DFT results

At the DFT (LDA) level, Na2YAgBr6 (R3) shows a formation energy of -1.7 eV atom⁻¹.
At the DFT (r2SCAN) level, Ti6Nb2VZn3 (Cmmm) (-1.2% biaxial strain in the (001) plane) shows a near-Fermi-level density of states (DOS, window half-width ≈ 0.4 eV) of 1.237 states/eV per atom, a strain energy per atom of 1.861 meV atom⁻¹ and an average in-plane stress (σxx + σyy)/2 (tensile > 0) of -1.808 GPa.